1T-hafnium(IV) telluride [P-3m1] by r²SCAN+D4 => density 7.62 g/cm³, energy above competing phases -133 meV/atom, states at Fermi level 0.10 per eV per atom
inverse spinel nickel(II) aluminate [Imma] by r²SCAN+U => density 4.43 g/cm³, energy above competing phases 60 meV/atom [experiment: NiAl2O4 (spinel, Fd-3m): density 4.45 g/cm³]
LiSbSiO5 [Cc] by a switching path (energies and Berry phases in r²SCAN) => ideal switching field 2.6 MV/cm
LiPd [R-3m] by PBEsol => resistivity at 300 K 3.6 μΩ cm